crystal; space group; case; theory; remark; result
LiLa₂FeO₆ (lithium lanthanum iron oxide); No. 148; cadmium dopant on a lithium site, 1 in 4; r2SCAN; not the ground state; "net spin magnetic moment per cell 11 μ_B; highest spin moment of any atom 2.330 μ_B"
breyite (CaSiO₃); -; hydrogen dopant on an oxygen site (site 1 of 9), 1 in 36; LDA; doubtful: it includes the strain energy of another functional's geometry; substitution energy E_sub 7.5 eV
Bi3TeSe3; P21/m; (010) surface, 4.0 Å film; HSE06; -; workfunction 4.6 eV
CrB-type ScSi; -; tungsten dopant on a scandium site, 1 in 14; r2SCAN+SOC; doubtful: it includes the strain energy of another functional's geometry; substitution energy E_sub 2.2 eV
BaLaCuO4; Fmm2; -; r2SCAN; -; DOS within ~0.4 eV of E_F 0.262 states/eV per atom
Ir-Co compound IrCo; No. 141; (001) slab, 9.3 Å film; PBEsol; doubtful; "DOS within ~0.2 eV of E_F 1.418 states/eV per atom; spin polarization ratio near the Fermi energy -10.75 %; highest spin moment of any atom 1.390 μ_B"
Be2Ge2PAs3; C2; Pb substituting for Ge, 1 in 8; PET-OMAD-S (machine-learned potential); -; substitution energy E_sub 1.0 eV
Mn-Co-Ga compound MnCo₅Ga₄; No. 123; -; MACE-MPA-0 (machine-learned potential); -; V/N 12 Å^3/atom